Simulation summary

Task: estimate the r2SCAN result for the (101) surface of Pd2Ga in Pnma.
Answer: WF 4.6 eV